Compound; Symmetry; System; Theory; Mean outward relaxation of the nearest neighbours around the defect [Å]; Maximum host-atom displacement Δr_max [Å]
α-GeTe; R3m; neutral Ge antisite on the Te site, under +1.6% of biaxial strain in the (0001) plane, 32-atom cell; DFT (PBEsol); -0.212; 0.292